Q: What does r2SCAN ΔSCF on HSE06 geometries give for a Si atom (bonded to 3 Si at 2.35 to 2.36 Å; 0.0 Å from the defect's centre; 0.7 Å into the Si from the interface) at a Si dangling bond (backed by three Si, a centre of the Pb family) (charge -1; 0.7 Å into the Si from the interface) in a stack of SiO2/Si(111) interface (remark: atoms' shifts narrowly missed their lab check; one small model of the interface; the frozen core made Si's shifts 12% too large in test molecules)?
A: The Si 2p binding energy shift with respect to the same atom without the defect is -1.47 eV.

Task: estimate the HSE06 ΔSCF result for a Si atom (bonded to 3 C at 1.87 to 1.93 Å and 1 Si at 2.51 Å; 1.9 Å from the defect's centre; 5.4 Å into the 4H-SiC from the interface) at a C vacancy (charge -2; 5.6 Å into the 4H-SiC from the interface) in a stack of SiO2 on 4H-SiC(1-100) (remark: atoms' shifts narrowly missed their lab check; one small model of the interface; the frozen core made Si's shifts 12% too large in test molecules).
Answer: Si 2p binding energy shift with respect to the same atom without the defect -1.92 eV